{"compound": "alpha-Al2O3", "space_group": "R-3c", "system": "Nb on Al's site, charge 0, spin 1, about C3 symmetry, nucleus: Al with 6 O at 1.84 to 2.01 Å, 2.78 Å from the atom with the most spin", "method": "HSE", "remark": "the isotropic part lacks core polarization", "a_iso(²⁷Al) [MHz]": -1.34, "²⁷Al anisotropic hyperfine constant b (A∥ = a + 2b) [MHz]": 0.60}
{"compound": "aluminum nitride", "system": "hydrogen interstitial complexed with substitutional titanium on the aluminum site (H_i–Ti_Al), charge -2, spin 1, about Cs symmetry, nucleus: Al with 4 N at 1.85 to 1.90 Å, 3.13 Å from the atom with the most spin", "method": "r2SCAN on HSE06 geometries", "remark": "the isotropic part lacks core polarization", "a_iso(²⁷Al) [MHz]": 7.97, "²⁷Al anisotropic hyperfine constant b (A∥ = a + 2b) [MHz]": 0.32}